gaseous SnH(OMe)2, name: hydridodimethoxotin by ωB97M-V without VV10//ωB97X-D3(BJ) (remark: not checked against measurements) => isotropic static electronic polarizability 11.6 Å3
NH$_{2}$-terminated AlN(0001) with NH$_{3}$ replacing NH$_{2}$ on one in four of the top Al atoms, surface N atom (bonded to H and Al, and to C of the adsorbate; accepting 2 H bonds from N, donating an H bond to N; level with the adsorbate-free surface's top heavy atom; one of 2 alike) beside reacted hexafluorobutadiene (split into C4HF5 (with H from the slab, on N) and F (with no bond to the surface)), 1.00 nm⁻² coverage by r2SCAN ΔSCF on r2SCAN+rVV10 geometries (remark: its lab check passed, but had no case like this; the slab has an unscreened polarization field; the slab's own field lowers the top's lines by roughly 0.55 eV against the substrate's; other products may be lower) => N 1s core-electron binding energy (CEBE) from the adsorbate-free substrate's vacuum level on a scale anchored to one measured line 401.82 eV, nitrogen 1s core-electron binding energy shift (ΔCEBE) from the same level in the substrate 1.12 eV, initial-state contribution to the N 1s core-level shift relative to the substrate peak 0.30 eV
F atom transfer from adsorbed RuF$_{2}$ to the Al-terminated RuAl(100) surface, leaving RuF* by optB88-vdW//rev-vdW-DF2 (remark: this method puts whole depositions too far uphill) => surface reaction energy ΔE, each adsorbate in its own cell -0.40 eV
4H-carborundum, Zn$_{C}$ center, substitutional site 2b, coordination number 4 with Si ligands, mean bond length at the site 1.88 Å by r2SCAN with HSE06 band edges (remark: an unsure finite-size correction; the host's gap may be too narrow) => triple donor level (2+/3+) above E$_{v}$ 0.63 eV, triple donor level (2+/3+) below E$_{c}$ 2.51 eV
hydroxylated α-Al$_{2}$O$_{3}$(0001) surface with 15.3 bridging OH groups per nm², O atom (in CH3O3S, which has no bond to the surface; bonded to S; accepting an H bond from O; one of 2 alike) of reacted MeSO3H (split into CH3O3S (with no bond to the surface) and H (on O)), 0.73 nm⁻² coverage by HSE06 ΔSCF on r2SCAN+rVV10 geometries (remark: not checked against measurements; other products may be lower) => core-level shift (CLS) of O 1s with respect to O bound to S in the free methanesulfonic acid molecule -2.64 eV
low-density non-crystalline InGaZnO$_{4}$ (mass density 4.75 g/cm³), O atom (bonded to 1 In, 1 Ga and 2 Zn; 3.41 Å from the defect) at interstitial H (charge +1; as a hydroxyl; nearest metals Zn at 2.4 Å, Ga at 2.5 Å, Zn at 2.7 Å, Zn at 3.3 Å and Zn at 3.3 Å) by HSE06 on r2SCAN geometries (remark: such values missed their lab check; a learned potential made the glass; includes a lasting rearrangement of the glass) => NQCC C_Q for ¹⁷O -1.77 MHz
Mg impurity at the Σ5 (310)[001] symmetric tilt grain boundary in face-centered cubic Al, solute concentration at the boundary of 1 atom/1.01 nm² by RPBE (remark: only its sign in r2SCAN was checked against measurements) => Rice-Wang change in work of separation per solute atom, solute at its most stable site on either fracture surface (negative if embrittling) 0.18 eV
CaGaPt in Pnma, after r2SCAN structural relaxation, unit cell with b < a < c by PBEsol + Boltzmann transport with a constant mean free path (remark: the same calculation in r2SCAN missed its lab check; the mean Hall coefficient's sign depends on the scattering that is assumed; so anisotropic that a polycrystal's value can lie far from the mean) => ordinary R$_{H}$ at 295 K (H ∥ a, low-field limit, negative if electron-like) 1.42 ×10⁻¹⁰ m³/C, low-field ordinary Hall constant at 295 K for a field applied along the b direction (positive if hole-like) -2.43 ×10⁻¹⁰ m³/C, R$_{H}$ (ordinary, B → 0, B ∥ c, T = 295 K, negative if electron-like) 0.710 ×10⁻¹⁰ m³/C, orientation-averaged normal Hall coefficient at 295 K (low field, negative for n-type conduction) -0.099 ×10⁻¹⁰ m³/C
Ir thermal ALD on Ir(111) with Ir(acac)(CO)$_{2}$ as the precursor and O$_{2}$ as the co-reactant, doses: 10 Pa for 2 s then 100 Pa for 10 s, with 5 s purges, acac: acetylacetonate by a mean-field microkinetic model on optB88-vdW//rev-vdW-DF2 (worse than guessing on published processes) (remark: this model missed its lab check; the model has no sink for the precursor's carbon, so any that stays limits growth; self-limited growth, with solid C favoured) => net growth per cycle (GPC) of Ir at 200 °C 1.2 atoms/nm²
Gd-substituted wurtzite AlN (8.33% cation-site substitution), (0001) thin film under 0% biaxial strain, one quasirandom Al$_{44}$Gd$_{4}$N$_{48}$ supercell by r²SCAN (remark: not checked against measurements) => √(C$_{33}$^D/ρ) 9.59 km s⁻¹
zincblende Si$_{0.5}$Ge$_{0.5}$ in F-43m, P$_{Ge}$-H$_{i}$ pair, an ordered alloy, charge 0, C3v symmetry, local vibrational mode: the 2nd highest of 4, a bend or wag of H across its bond to Si, 2-fold degenerate by RPBE at r2SCAN's lattice => harmonic wavenumber for a supercell of 64 lattice sites with single-k-point sampling 745 cm⁻¹
amorphous HfO$_{2}$ surface with an F coverage of 6.7 nm⁻², ligand transfer F* + AlCl(CH3)2 → Cl* + AlF(CH3)2, which hands Cl to a top Hf atom (originally bonded to 5 F and 1 O), 1.19 nm² supercell by RPBE//r2SCAN+rVV10 (remark: r2SCAN+rVV10 missed its lab check on barriers; a higher saddle may lie on the way; a lower path may exist; one patch of a glass that a learned potential made; the barrier may be largely the molecule's release from another site; the surface is metastable, as it has a lower form) => E(TS) − E(adsorbed state) 0.90 eV, E$_{TS}$ relative to the separated reactants 0.26 eV, activation energy of the reverse reaction, measured from the adsorbed products 1.13 eV, maximum energy climb along the path through desorption, from any state to a later one 0.96 eV
magnesium monoxide (MgO), Sr$_{Mg}$ center, at the chemical-potential limit giving the lowest formation energy, Δμ(Sr) = -0.08 eV, Δμ(Mg) = -0.11 eV (elemental references) by r2SCAN with HSE06 band edges (remark: not checked against measurements) => E$_{f}$(q = 0, E$_{F}$ = E$_{VBM}$) 2.83 eV
Ru(0001) whose terrace holds 1.0 Cl atoms per nm², etch step *RuO + *Cl → RuOCl(g) (the Ru is an adatom, and takes Cl from the terrace), 1.01 nm² supercell by transition-state theory on rev-vdW-DF2//r2SCAN+rVV10 (remark: not checked against measurements; a higher saddle may lie on the way; the products lie above the transition state) => log10 of the rate constant for crossing the barrier (in s⁻¹) at 25 °C 5.9, log10 of the rate constant for crossing the barrier (in s⁻¹) at 250 °C 9.0, log10 of the rate constant for crossing the barrier (in s⁻¹) at 600 °C 10.6
amorphous SiO2 with 4.1 OH per nm², band of the torsion of OH bonded to Si (mixed with the C-C stretch of CH3 bonded to C; the higher in wavenumber of 2 such; one mode per cell) at the reacting site after the step O-H* + Hf(NEtMe)4 → O-Hf(NEtMe)3* + HNEtMe, 1.5 nm² cell by r2SCAN+rVV10 (remark: not checked against measurements; one small patch, and a learned potential made the glass; the product may have lower forms) => integrated IR absorption intensity per cell, polarised along the surface normal 0.1 km/mol
[Cu(C$_{6}$H$_{4}$N$_{3}$)(H$_{2}$O)](aq), linear, singlet, ligand bound by 1 ring N; ligand, in any protonation state: benzotriazole by ωB97M-V/SMD//B3LYP-D4 with no outer waters => HOMO energy -8.424 eV, E$_{LUMO}$ (possibly a diffuse state) 0.627 eV, solvation free energy (continuum model) -115.3 kJ/mol, magnitude of the dipole moment 13.32 D
aqueous cleavage of the Sn-O bond of Sn(OH)3-OIn(OH)2(H2O) (a cluster model of an oxide of In, Ga, Zn or Sn, such as IGZO or ITO) by H3PO4, explicit solvation by 3 extra H2O, etchant conc. 1 M, alternate mechanism to the lowest found, via initial addition of the new ligand to the metal by r2SCAN-D4/SMD//B3LYP-D4 (remark: this method missed its lab check; the metal has fewer neighbors than in many solids, so may react far more easily than its film; the metal may hold too few waters; ωB97M-V's barriers on metals are below measured ones; forms with a further bridge, which can be much lower, were left out) => free energy of activation ΔG$_{act}$ (25 °C, max. rise from reactants or any prior minimum) 71.5 kJ/mol
gas-phase insertion reaction of SiH$_{2}$ with WF$_{6}$ giving W(SiH$_{2}$F)F$_{5}$ by PW6B95-D3(BJ)//ωB97X-D3(BJ) (remark: the same calculation in ωB97M-V missed its lab check on transition metals' reaction enthalpies) => ΔH of reaction at 298 K -203.7 kJ/mol
hexagonal wurtzite Al$_{0.75}$Sc$_{0.25}$N(0001) slab between the N-terminated (111) surfaces of two ZrN electrodes shorted together, 8-cation-layer film, minority cations ordered in zigzag chains, rocksalt ZrN electrodes strained to the film lattice, monodomain by LDA on r2SCAN+rVV10 geometries (remark: the same calculation in r2SCAN+rVV10 missed its lab check; an electrode reconstructed; an interface reacted; includes any change in the interface's bonding) => n-type SBH difference between polarization states (away from minus toward the electrode) 0.50 eV
the aqueous cleavage of the Ge-Ge bond of Ge(OH)3-GeH3 (a cluster model of germanium) by HF, 3 further explicit waters, etchant at 1 mol/L, associative path by ωB97M-V/C-PCM//B3LYP-D4 (remark: this method missed its lab check) => Gibbs free energy of association of the separated reactants into the reactant complex at 25 °C 16.3 kJ/mol, relative Gibbs energy of intermediate 1 (adduct, 25 °C, separated reactants = 0) 42.9 kJ/mol, Gibbs free energy change at 25 °C from the separated reactants to the second intermediate, with the bond broken and a new group bonded to the central atom 162.5 kJ/mol, Gibbs free energy change from the separated reactants to the product complex at 25 °C 19.4 kJ/mol
one Al atom on freestanding single-layer h-BN with an isolated B monovacancy by rev-vdW-DF2 on r2SCAN+rVV10 geometries (remark: the same calculation in r2SCAN+rVV10 missed its lab check) => E$_{sheet}$ + E$_{free}$ atom − E$_{sheet}$+atom at the most stable site 10.78 eV, E$_{TS}$ − E$_{free}$ atom for penetration through the sheet -10.35 eV, most favourable site energy, adatom on the perfect sheet taken as zero -10.46 eV, energy at the top of the pass-through path measured from the adatom state on the pristine monolayer -10.03 eV
amorphous oxide of In and Zn in the atomic ratio 5:1, O vacancy holding two H (charge +1; as two H on metals; the missing O was bonded to 3 In; nearest metals In at 2.1 Å, In at 2.1 Å, In at 2.2 Å, Zn at 3.3 Å and Zn at 3.4 Å) by HSE (remark: not checked against measurements; a learned potential made the glass; the structure isn't a minimum in HSE06) => energy relative to the average of the two neighboring charge states (positive if this form is never stable) 2.23 eV
rutile-type TiO$_{2}$ with 1 Al and 1 Ta substituted on the Ti sublattice per 8-formula-unit cell, lowest-energy arrangement considered, (101) film with in-plane lattice parameters fixed to those of RuO$_{2}$, SG P1, axes as in ideal rutile by DFT-LDA (remark: not checked against measurements; for one orientation of the dopants; undoped rutile TiO2 comes out much too soft; includes local shifts around the defects) => average a-axis polar displacement of titanium atoms 0.017 Å, average b-axis polar displacement of titanium atoms 0.016 Å, avg. Ti polar shift ∥ c 0.032 Å, ionic polarization P$_{ion}$ (nominal charges) 6.8 μC/cm2
bare TiN(100), C atom (in C2H6N; bonded to 3 H and N; one of 2 alike) of the adsorbed product of the step HfCp(NMe2)3 → Hf(C5H5)(NMe2)2* + NMe2*, coverage 0.86 per nm² by PBEsol ΔSCF on r2SCAN+rVV10 geometries (remark: its lab check passed, but had no case like this; the program warned about the relaxation's electronic state; the product may have lower forms; the hole is probably overscreened in this small cell) => C 1s BE (vs. E$_{F}$, one-point calibration to experiment) 286.06 eV
NiCl$_{2}$* + H* -> NiCl* + HCl* on Ni/Si-terminated NiSi (111) by harmonic transition-state theory on optB88-vdW//rev-vdW-DF2 (remark: the same calculation in rev-vdW-DF2 missed its lab check on barriers; the saddle is only one stage's, and another may be higher; DFT didn't follow the whole path) => base-10 logarithm of the per-site reverse rate constant in s⁻¹ at 300 °C and unit coverages 12.2
Mo(C$_{6}$H$_{6}$)(ads) on CN-precovered Mo(110) with a CN areal density of 4.5 × 10^14 cm⁻², supercell area of 1.12 nm² by rev-vdW-DF2 (remark: this method missed its lab check on clean surfaces; the layer rearranges into a higher form than its reference, and a lower one may exist; it binds differently on the clean surface) => ΔE$_{ads}$ relative to the clean surface (positive = weaker adsorption) -0.36 eV
β-trisilicon tetranitride, As$_{N}$ center, charge -1, spin 1/2, on the N site with 3 Si at a mean 1.74 Å, about C1 symmetry, nucleus: Si with 3 N at 1.75 to 1.77 Å, 1 As at 2.25 Å and 1 Si at 2.44 Å, with the most spin by HSE (remark: this charge is never the stable one; the isotropic part lacks core polarization) => ²⁹Si HFC A$_{xx}$ (principal value of smallest magnitude) -264 MHz, ²⁹Si A-tensor principal component of second-largest magnitude -265 MHz, ²⁹Si principal hyperfine coupling constant of largest magnitude -369 MHz
gas-phase dissociative ionization e⁻ + Mo(SiMe3)F5 → Mo(SiMe3)F4⁺ (rearranged) + F + 2 e⁻ by PBE0-D3(BJ)//ωB97X-D3(BJ) (remark: not checked against measurements; the neutral has a lower form) => thermochemical onset at 0 K 10.38 eV
Zn impurity at the Σ5 (210)[001] symmetric tilt grain boundary in face-centered cubic Cu, solute concentration at the boundary of 1 atom/0.86 nm² by RPBE (remark: the same calculation in r2SCAN missed its lab check) => solute segregation energy to the lowest-energy site from a substitutional site in bulk Cu (negative if bound) -0.15 eV
IrCl₃ + SiH₄ → IrH(SiH₃)Cl₃ (gas phase, oxidative addition) by ωB97X-D3(BJ) (remark: a ground state's spin is unsure; a species has a lower, rearranged form) => Hirshfeld charge on Ir in the product 0.28 e
interstitial H near the interface of monoclinic ZrO2(001) on amorphous SiO2, 6.3 Å into the amorphous SiO2 from interface 1, bonded to 1 O at charge +1, bonded to 1 Si at charge -1, Fermi level at the VBM of monoclinic ZrO2, against H2 molecules by r²SCAN (remark: one site in one model; not checked against measurements) => formation energy of the defect with charge q = +1 -1.51 eV, formation energy of the defect with charge q = 0 2.27 eV
the reaction N(CH3)3* → CH3N(CH2)CH3* + H* on Al/Co-terminated CoAl(110) by rev-vdW-DF2 => C-H bond length in the transition state (breaking bond) 1.44 Å, abs(ν$_{imag}$) at the TS, rigid slab 915 cm⁻¹, net atomic Bader charges summed over the adsorbate in the transition state -0.36 e, ZPE difference between transition state and initial state -0.16 eV